DFT results

We ran r2SCAN+rVV10 on Ag7Te3Se [Cm] and found that its silver 4d occupation number per atom is 9.9, its occupied Ag 4d band center relative to the Fermi level is -4.12 eV, its tellurium 5s occupation number per atom is 1.9, its occupied Te 5s band center relative to the Fermi level is -11.39 eV, its tellurium 5p occupation number per atom is 4.7 and its occupied Te 5p band center relative to the Fermi level is -2.82 eV.
We ran r2SCAN with spin–orbit coupling on IrTaO4 [I41md] and found that its spin-splitting energy ΔE (VB) is 17 meV and its conduction-electron spin splitting is 120 meV.